Calculated properties

Q: What does HSE give for a complex of a substitutional Zn atom and a substitutional Sb atom in diamond cubic Si (space group Fd-3m, no. 227) (charge 0, spin 1/2, about Cs symmetry, nucleus: Si with 4 Si at 2.36 to 2.37 Å, 2.36 Å from the atom with the most spin, mean of 2 alike) (remark: probably depends on the cell's size)?
A: The N↑ − N↓ in the atom's Voronoi cell is 0.036 electrons, the s contribution to the site's PAW-sphere spin magnetisation is 0.001 electrons, the p-orbital spin population in the atom's PAW sphere is 0.013 electrons and the d contribution to the site's PAW-sphere spin magnetisation is 0.003 electrons.